Calculated properties

gas-phase reaction SiI3N(C(CH3)(NCH3))(CH3) → SiIN(C(CH3)(NCH3))(CH3) + I2 / r2SCAN+rVV10//PBE0-D3(BJ) (remark: not checked against measurements) / molar enthalpy of reaction at 298 K: 254.0 kJ mol⁻¹
amorphous In-Ga-Zn oxide (In:Ga:Zn = 2:1:3), Zn atom (bonded to 4 O; 2.83 Å from the defect) at interstitial H (charge -1; as H on metal; nearest metals Zn at 1.6 Å, Zn at 1.9 Å, Zn at 2.8 Å, Zn at 3.0 Å and In at 3.1 Å) / LAK on r2SCAN geometries (remark: such values missed their lab check; a learned potential made the glass; the structure isn't a minimum in HSE06; usually not the lowest form at this charge) / ⁶⁷Zn quadrupole coupling C_Q (eQV_zz/h): 25.9 MHz
process InHBr(g) + e⁻ → InBr(g) + H⁺(g) + 2e⁻ / r2SCAN-D4//ωB97X-D3(BJ) (remark: not checked against measurements) / thermochemical reaction threshold ΔE(0 K): 14.55 eV
amorphous In-Ga-O with In:Ga = 1:1, Ga atom (bonded to 4 O; 3.75 Å from the defect) at interstitial H (charge -1; as a hydroxyl; nearest metals In at 2.4 Å, Ga at 2.5 Å, In at 2.5 Å, In at 2.7 Å and Ga at 3.0 Å) / LAK on r2SCAN geometries (remark: such values missed their lab check; a learned potential made the glass; metals trap two of the electrons, and in HSE06 such forms are almost never as stable as charge +1; includes a lasting rearrangement of the glass) / ⁷¹Ga quadrupole coupling C_Q (eQV_zz/h): -22.2 MHz
gaseous Fe(C4H6)(CO)3, name: (butadiene)tricarbonyliron / ωB97M-V//ωB97X-D3(BJ) (remark: not checked against measurements) / vertical IP: 7.98 eV / AIE: 7.27 eV
perovskite cell of 8 SrTiO<sub>3</sub> units with 1 of its titanium atoms replaced by tin, stress-free, space group R3 / r2SCAN+rVV10 (remark: not checked against measurements) / O contribution to the valence band maximum: 0.98 / Ti character of the CBM: 0.93
a-SiO<sub>2</sub> slab with 4.1 surface OH per nm², reaction O-H* + Ru(cymene)(chd) → O-Ru(chd)(cymene·H)* (Ru(cymene)(chd) = (1,3-cyclohexadiene)(p-cymene)ruthenium) at a full inhibitor layer of bis(dimethylamino)dimethylsilane (bound by SiMe2(NMe2)2 + H* → SiC4H12N* + C2H7N; 2.1 per nm²), 1.45 nm² periodic slab model / optB88-vdW//r2SCAN+rVV10 (remark: not checked against measurements; one patch of a glass that a learned potential made; the slab has a lower form) / reaction energy from the separated reactants to the adsorbed products: 0.55 eV
polar o-Hf<sub>0.5</sub>Zr<sub>0.5</sub>O<sub>2</sub> co-doped on the cation sublattice with Ga (12.5%) and Ta (12.5%), zero pressure, single Hf<sub>12</sub>Zr<sub>12</sub>Ga<sub>4</sub>Ta<sub>4</sub>O<sub>64</sub> SQS realization, uniform (no nucleation or domain walls) switching via Pbcm with through-plane O displacement past the cations / DFT-LDA (remark: not checked against measurements) / ferroelectric switching barrier: 126.9 meV per formula unit / energy offset of the reversed-polarization state from the starting state, without dopant migration: 2.2 meV per formula unit / P<sub>s</sub> along c (ΔP/2): 76.4 μC cm⁻²